crystal & symmetry & system & theory & formation enthalpy [eV] \\
\hline
Al₄Au₃MgSr₂ & P4̄m2 & neutral Au-on-Al antisite defect (AuAl) (site 2 of 3), 30-site supercell, all Δμ = 0 relative to the elemental phases & PET-OMAD-S (machine-learned potential) & 0.62 \\
CuSr₂Ba₂ & P4/mmm & neutral Ba vacancy defect (VBa) (12-fold site), 30-site supercell, all Δμ = 0 relative to the elemental phases & r²SCAN & 0.83 \\
Bi₃ScBa₄O₁₂ & Im3̄m & neutral Sc-on-Bi antisite defect (ScBi), 40-site supercell, all Δμ = 0 relative to the elemental phases & GGA-PBEsol & -6.27 \\
TiZr₃Hf₃N₈ & R3̄m & neutral N vacancy defect (VN) (6-fold site), 60-site supercell, all Δμ = 0 relative to the elemental phases & PET-OMAD-S (machine-learned potential) & 4.58 \\